Calculations on monoclinic ScBi3Se4Cl4 [Cm, No. 8] with DFT (LDA) (remark: doubtful: it includes the strain energy of another functional's geometry) yield an enthalpy of mixing ΔH_mix from the P63mc end members BiSeCl and ScSeCl of 1.186 meV per atom.

Calculations on monoclinic Sc3BiSe4Cl4 [Cm, No. 8] with mBEEF (remark: doubtful: it includes the strain energy of another functional's geometry) yield an enthalpy of mixing ΔH_mix from the P63mc end members BiSeCl and ScSeCl of -9.522 meV per atom.

Calculations on monoclinic ScBiSe2Cl2 [Cm, No. 8] with HSE06+D3(BJ) yield an enthalpy of mixing ΔH_mix from the P63mc end members BiSeCl and ScSeCl of -30.33 meV per atom.